First-principles data

At the GGA-PBEsol level, MnLaSi<sub>3</sub> in I4mm, tetragonal shows a density of states within about 0.2 eV of the Fermi energy of 0.593 states/eV per atom, a shear modulus (VRH average) of 61.82 GPa, a Hill-averaged Young's modulus of 157.0 GPa, an elastic stiffness c11 of 189.8 GPa, an elastic stiffness c12 of 67.42 GPa and an elastic stiffness c13 of 81.44 GPa. According to GGA-PBEsol, CdMgS<sub>2</sub> in I4<sub>1</sub>/amd, tetragonal has an enthalpy of formation of -1.01 eV/atom. At the r²SCAN level, HgMn<sub>2</sub>Mg<sub>3</sub>S<sub>6</sub> in P3m1, trigonal (remark: not the ground state) shows an atomic volume of 23.1 A^3/atom. According to r²SCAN, Pt<sub>3</sub>Hf<sub>5</sub> in P-4m2, tetragonal (uniaxial strain ∥ [001]: +3%) has a frequency of the lowest Γ-point optical mode (negative values denote imaginary frequencies) of 56.89 cm⁻¹.